Computed values

An H atom (of a hydroxyl; nearest O at 1.022 and 1.47 Å; its O has Zn at 1.98 Å (which has 4 O), Zn at 2.00 Å (4 O), Zn at 2.09 Å (4 O)) at interstitial H (charge +1; as a hydroxyl; nearest metals Zn at 2.3 Å, Zn at 2.3 Å, Zn at 2.7 Å, Zn at 2.7 Å and Ga at 2.8 Å) in amorphous In-Ga-Zn-O (In:Ga:Zn = 2:1:3) was studied in LAK on r2SCAN geometries (remark: such values missed their lab check, which had only other elements; a learned potential made the glass), where its ²H quadrupolar coupling constant (C_Q) equals 0.142 MHz and its quadrupolar asymmetry equals 0.09.